Within r²SCAN+rVV10, Sb replacing S (SbS) in hexagonal CdS is found to have a distance from the Sb atom to its nearest neighbour, S (charge +3) of 2.51 Å, a displacement of the Sb atom from the lattice site (charge +3) of 1.99 Å, a distance from the Sb atom to its nearest neighbour, Cd (charge 0) of 2.71 Å and a displacement of the Sb atom from the lattice site (charge 0) of 0.03 Å.
Within r²SCAN+rVV10, Sb on Mo's site in 3R-MoS2 (R3m) is found to have a distance from the Sb atom to its nearest neighbour, S (charge 0) of 2.52 Å, a displacement of the Sb atom from the lattice site (charge 0) of 0.05 Å, a distance from the Sb atom to its nearest neighbour, S (charge -1) of 2.52 Å and a displacement of the Sb atom from the lattice site (charge -1) of 0.02 Å.